{"compound": "tetragonal Cr8Pt", "space_group": "No. 139", "system": "in the unit cell of V8Pt", "method": "r²SCAN+rVV10", "density of states N(E) averaged over approximately EF ± 0.2 eV [states/eV per atom]": 1.052}
{"compound": "TaNb2W4Cr", "space_group": "R-3m", "method": "r2SCAN", "density of states N(E) averaged over approximately EF ± 0.2 eV [states/eV per atom]": 0.520, "Hill-averaged shear modulus GH [GPa]": 99.43, "polycrystalline Young's modulus (Hill) [GPa]": 264.0, "C11 [GPa]": 374.4, "C12 [GPa]": 190.9, "C13 [GPa]": 194.7}